Within r2SCAN+rVV10, Cu3TeI (P21) is found to have a volume of 24 Å³ per atom.
Within r²SCAN, CaPtIn2 (Cmcm) is found to have a magnetic moment of 0.0 μB/atom.
Within r²SCAN, CaSiP2 (P212121) is found to have a D$_{calc}$ of 2.52 g cm⁻³ and an E$_{coh}$ of 4.20 eV/atom.
Within a calculation of effective masses (r2SCAN on HSE06+D3's structure, without spin-orbit coupling), CuTe$_2$I (P2$_1$/c, monoclinic) is found to have an average effective mass of holes of 1.25 m0, an electron density-of-states effective mass of 1.65 m0, an electron effective mass in the lightest direction of 0.61 m0, an electron effective mass in the heaviest direction of 1.84 m0, a vertical energy gap from the conduction band edge to the next band up of 0.70 eV and a hole DOS mass of 4.68 m0.
Within r2SCAN+rVV10, rock-salt MgSe is found to have a magnetic moment of 0.0 μB/atom.
Y$_3$Pd$_4$Cu$_4$Sb$_4$ (yttrium palladium copper antimonide) (P$\bar{4}$3m, cubic) was studied in r²SCAN, where its volume equals 19 Å³ per atom.
Zn$_3$F$_7$ (zinc fluoride) (Cmmm, orthorhombic) was studied in r2SCAN+rVV10, where its heat of formation equals -2.3 eV/atom.
Li$_3$IrAl$_2$ intermetallic (P4/mmm, tetragonal) was studied in r²SCAN, where its magnetic moment equals 0.0 μB/atom.